## InGaZnO₄ with an amorphous structure, O atom (bonded to 2 In and 2 Ga; 3.73 Å from the defect) at an O vacancy (charge 0; the missing O was bonded to 3 In and 1 Ga; nearest metals In at 1.7 Å, In at 2.2 Å, Ga at 2.2 Å, In at 2.3 Å and Ga at 3.5 Å)
HSE06 on r²SCAN geometries results
remark: such values missed their lab check; a learned potential made the glass; it may ionize in a larger cell
nuclear quadrupole coupling constant C_Q of ¹⁷O: -1.81 MHz